Computed values

## MnGeO2 in Cmc21, no. 36
hybrid DFT (HSE06) results
computed bandgap: 2.5 eV

## BaMg4GeSi2 in P4/mmm, no. 123
BEEF-vdW results
formation energy: -0.3 eV per atom